DFT results

Q: What does DD-PBE0 on HSE06 geometries give for the (Ga_Ti–Al_Ti) defect complex in rutile O2Ti [P4_2/mnm, #136] (spin-1/2 center with charge -1 and roughly C1 symmetry) (remark: this charge is never the stable one)?
A: The total spin population on the Al atoms is -0.01 electrons, the total spin population on the Ga atoms is -0.01 electrons, the total spin population on the O atoms is 1.05 electrons and the total spin population on the Ti atoms is -0.04 electrons.